First-principles data

r2SCAN meta-GGA run on TaW2CoB3 (space group Cmcm, orthorhombic) finished: calculated bandgap energy = 0.00 eV
r2SCAN0 run on Ba35ZnO36 (space group P1, triclinic) finished: calculated bandgap energy = 4.90 eV
r2SCAN+rVV10 run on RuP2O6 (space group C2/c, monoclinic) finished: calculated bandgap energy = 1.96 eV
PBE0 run on Be2Au4O5(OH)3F3 (space group P2_1/m, monoclinic) finished: calculated bandgap energy = 3.76 eV
HSE06 hybrid DFT run on Li2CuPO4 (space group Cmcm, orthorhombic) finished: calculated bandgap energy = 3.74 eV
HSE06 hybrid DFT run on Na2Si6O13 (space group P2_1, monoclinic) finished: calculated bandgap energy = 6.73 eV
DD-r2SCANH with spin-orbit coupling run on Sr3Al2O6 (space group I4/mmm) finished: calculated bandgap energy = 5.09 eV [experimental value: Sr3Al2O6 (Pa-3): band gap 6.3 eV]
HSE06 hybrid DFT run on Na4Ag2MnCl8 (space group P4/nmm, tetragonal) finished: calculated bandgap energy = 3.68 eV
HSE06 with spin-orbit coupling run on CaMgSnTe3 (space group P3m1, trigonal) finished: calculated bandgap energy = 1.08 eV
G0W0 with spin-orbit coupling run on Sb7O6F3 (space group R3m, rhombohedral) finished: calculated bandgap energy = 3.38 eV
r2SCAN meta-GGA run on Na3Li3BeS4 (space group P6_3mc, hexagonal) finished: calculated bandgap energy = 4.01 eV
DD-r2SCANH with spin-orbit coupling run on Ge2TeS3 (space group I-4) finished: calculated bandgap energy = 2.25 eV
HSE06 hybrid DFT run on CsBa3(CN2)(N3)F4 (space group P-42m, tetragonal) finished: calculated bandgap energy = 4.10 eV
HSE06 hybrid DFT run on CsGaSe2 (space group C2/c, monoclinic) finished: calculated bandgap energy = 3.47 eV
r2SCAN meta-GGA run on La3CuO2S3 (space group Pnma, orthorhombic) finished: calculated bandgap energy = 1.23 eV
r2SCAN meta-GGA run on HoNi4Tl (space group F-43m, cubic) (remark: 4f levels left out) finished: calculated bandgap energy = 0.00 eV